Simulation summary

Task: estimate the PBE+D3(BJ) result for S1 Se3 Sn2 (P3m1).
Answer: lattice parameter a 3.798 Å and lattice constant c 11.91 Å

Q: What does HSE06@PBE give for the Pb2 S1 Se1 (110) surface (P4/mmm) (t$_{film}$ = 9.0 Å)?
A: The CBM depth below vacuum is 3.53 eV.

Task: estimate the DFT-LDA result for a neutral Pd-on-Si antisite (site 2 of 2) in Pd2Si (P31m) (27-atom cell).
Answer: average outward displacement of the defect's nearest neighbors 0.116 Å and maximum atomic displacement in the host lattice 0.281 Å

Task: estimate the DFT (r2SCAN) result for D019 YAl3 (P63/mmc).
Answer: DOS within ~0.2 eV of E$_F$ 0.311 states/eV per atom

Task: estimate the rSCAN result for O substituting for B in AlB2-type HfB2 (P6/mmm) (1 in 16).
Answer: DOS within ~0.4 eV of E$_F$ 0.159 states/eV per atom

Task: estimate the WC result for cubic diamond (carbon).
Answer: calculated VBM–CBM gap 4.08 eV
In experiments on it, the band gap is 5.5 eV (diamond, 298 K).

Task: estimate the DFT (PBEsol) result for the (010) surface plane of VTiSi$_2$ (vanadium titanium silicide) (Cmmm) (t$_{film}$ = 6.3 Å).
Answer: calculated VBM–CBM gap 0.00 eV

Q: What does MACE-MPA-0 (machine-learned potential) give for CsKCd$_2$Cl$_6$ (cesium potassium cadmium chloride) (Fm$\bar{3}$m) (remark: doubtful: the cell and its end members may not have kept one structure)?
A: The ΔH$_{mix}$ relative to CsCdCl$_3$ (Pm$\bar{3}$m) and KCdCl$_3$ (Pm$\bar{3}$m) is 0.395 meV/atom.

Q: What does DFT (PBEsol) give for the (100) surface plane of TiVO$_4$ (titanium vanadium oxide) (P$\bar{4}$2$_1$m) (t$_{film}$ = 9.1 Å)?
A: The E$_{surf}$ is 0.70 J/m².

Q: What does EAM (force field) give for the (0001) surface of AuAg3 (P63/mmc) (4.7 Å film)?
A: The E$_{surf}$ is 0.93 J/m².

Task: estimate the PET-OMAD-S (machine-learned potential) result for an antimony-for-tantalum substitution in theta-tantalum(III) nitride (1 in every 18 substituted).
Answer: substitution energy 5.28 eV

Q: What does DFT (PBEsol) give for C2 Hf2 N1 Zr1 (P2/m)?
A: The cell volume per atom is 12.1 Å³ per atom.

Task: estimate the DFT (r2SCAN) result for the intermetallic RuCoAl$_2$ (110) surface (P4/mmm) (t$_{film}$ = 4.1 Å).
Answer: electron work function 4.69 eV

Task: estimate the DFT (PBE) result for intermetallic TaNbCo$_4$ (F$\bar{4}$3m).
Answer: DOS within ~0.4 eV of E$_F$ 1.439 states/eV per atom, DOS spin polarization near E$_F$ -8.51 % and largest atomic spin magnetic moment 0.275 μB

Task: estimate the DFT (PBE) result for a silicon-for-nitrogen substitution in ScAlN$_2$ (scandium aluminum nitride) (R$\bar{3}$m) (7.14% Si-doped).
Answer: calculated largest energy gap near the Fermi level 0.325 eV and calculated highest occupied to lowest unoccupied eigenvalue gap 0.000 eV

Q: What does DFT (PBEsol) give for Ta$_2$Nb$_3$WC$_6$ (tantalum niobium tungsten carbide) (C2/m)?
A: The DOS within ~0.4 eV of E$_F$ is 0.364 states/eV per atom.